First-principles data

Task: estimate the HSE result for O1 Pb3 Sn1 in Pm-3m, no. 221.
Answer: formation energy -0.21 eV/atom

Q: What does DFT-LDA give for Si1 Ti2 in P-62m, no. 189?
A: The volume is 15.0 Å³/atom.

Task: estimate the HSE result for Cs2AgTaSe4 in Fddd (+2% uniaxial strain along [010], other dimensions held).
Answer: calculated smallest direct gap 3.091 eV

Q: What does PET-OMat-S (machine-learned potential) give for Au2 Lu1 Mg1 Zn2 in P-3m1, no. 164 (remark: without LO-TO splitting)?
A: The highest zone-center phonon is 232 cm-1.